DFT results

compound  space group  theory  net moment [μB/atom]
MgCrMoO4  C2  DFT-r2SCAN  0.0